Calculated properties

Q: What does HSE06 give for interstitial vanadium inside the layer in free-standing monolayer 2H-MoSe2 (remark: such sites, shapes and spins missed their lab check)?
A: The total spin magnetisation (q = +1) is 0.0 μB, the separation between the V atom and its closest neighbour, Mo, for q = +1 is 2.32 Å, the net atomic charge of V from Bader analysis, charge state +1 is 1.08 e, the total spin magnetisation (q = 0) is 1 μB, the separation between the V atom and its closest neighbour, Mo, for q = 0 is 2.33 Å and the net atomic charge of V from Bader analysis, charge state 0 is 1.07 e.

Q: What does HSE06 give for N interstitial inside the layer of free-standing monolayer 1T-SnSe₂ (remark: the same atoms are lower as another defect; such sites, shapes and spins missed their lab check)?
A: The total spin magnetisation (q = 0) is 1 μB, the separation between the N atom and its closest neighbour, Se, for q = 0 is 1.75 Å, the net atomic charge of N from Bader analysis, charge state 0 is -1.22 e, the total spin magnetisation (q = -1) is 0.0 μB, the separation between the N atom and its closest neighbour, Se, for q = -1 is 1.79 Å and the net atomic charge of N from Bader analysis, charge state -1 is -1.32 e.

Task: estimate the HSE06 result for a Si vacancy near the interface of SiO2 on 4H-SiC(11-20) (4H-SiC region, 2.2 Å from interface no. 2, 4 C in the site's first coordination shell) (remark: one site in one model; the defect moves or rebonds away from this site).
Answer: total spin magnetization in charge state 0 0.00 μB and d_min(C–C) across the vacancy, q = 0 1.60 Å

Q: What does HSE06 give for V_O with added Cl near the a-Al₂O₃/a-InGaZnO₄ interface (at a depth of 2.0 Å in amorphous Al₂O₃ from interface 1) (remark: one site in one model)?
A: The total spin magnetization in charge state +1 is 0.00 μB, the d_min of the Cl atom (bond to Al, q = +1) is 2.178 Å and the q_IAO(Cl), charge state +1 is -0.14 e.